| Formula | System | Theory | Remark | Result |
|---|---|---|---|---|
| antipolar Pbca ZrO2 (100) slab in vacuum (6 cation layers) | indexed on a 10.1 × 5.3 × 5.1 Å cell, with 3 H2O taken up on each face per 27 Å² cell | r²SCAN on r²SCAN+rVV10 geometries | the same calculation in r2SCAN+rVV10 missed its lab check | E_surf (mean of both faces, relative to the crystal and free H2O at 0 K) -0.49 J/m²; average adsorption energy E_ads per H2O molecule, referenced to the clean slab (negative if favourable) -1.316 eV |
| M-phase (P21/c) HfO2 (010) film with 3 layers of metal ions and vacuum on both sides | bare | one-shot HSE06 on r²SCAN+rVV10 orbitals and geometries | not checked against measurements; it may have no barrier to the lower form; only metastable | E_surf (mean of both faces) 2.15 J/m²; excess energy over the monoclinic bulk crystal (space group P21/c) 1176.5 meV per cation |
| a free-standing (-101) film of 8 cation layers cut from monoclinic (P21/c) Hf0.5Zr0.5O2 | Hf and Zr in alternate planes, with 1 HF taken up on each face per 35 Å² cell | PBEsol on r²SCAN+rVV10 geometries | not checked against measurements | E_surf (mean of both faces, relative to the crystal and free HF at 0 K) 0.37 J/m²; relative energy ΔE taking the bulk m-phase (P21/c) and isolated HF at 0 K as zero 100.8 meV per cation; average adsorption energy E_ads per HF molecule, referenced to the clean slab (negative if favourable) -2.261 eV |